Computed values

* amorphous In-Ga-Zn oxide (In:Ga:Zn = 2:1:1), Zn atom (bonded to 3 O at 1.84 to 1.96 Å), defect-free, quenched sample 6: r2SCAN meta-GGA (remark: such values missed their lab check; a learned potential made the glass) quadrupole coupling C_Q of ⁶⁷Zn 53.2 MHz, field-gradient asymmetry η 0.47
* Ga-Zn-O in the amorphous phase (Ga:Zn at. ratio 1:2), O atom (bonded to 2 Ga and 2 Zn; 3.31 Å from the defect) at an O vacancy (charge 0; the missing O was bonded to 1 Ga and 2 Zn; nearest metals Ga at 1.5 Å, Zn at 1.6 Å, Zn at 2.0 Å, Ga at 3.1 Å and Zn at 3.6 Å): LAK on r2SCAN geometries (remark: such values missed their lab check; a learned potential made the glass) quadrupole coupling C_Q of ¹⁷O -2.50 MHz
* Cl on S's site beside Cl on S's site in the same plane in free-standing monolayer 2H-WS2: dielectric-dependent range-separated hybrid r2SCAN (remark: such values missed their lab check) transition level above valence band (0/-1) 2.51 eV, transition level below conduction band (0/-1) 0.41 eV, transition level relative to the vacuum level (0/-1) -3.92 eV
* monoclinic HfO2 (P21/c), Hg on Hf's site, net spin 1 μB at charge -3 and 0 μB at charge -4, in a metastable form at charge -4: HISS (remark: one charge is never the lowest (negative U); this method missed its lab check) transition level above valence band (-3/-4) 5.77 eV, transition level below conduction band (-3/-4) 0.80 eV